Computed values

Im3̄m W(100) on P4/nmm PbClF(001)
functional: r2SCAN+rVV10
shortest film–substrate distance: 2.46 angstrom
interface dipole: -0.76 eV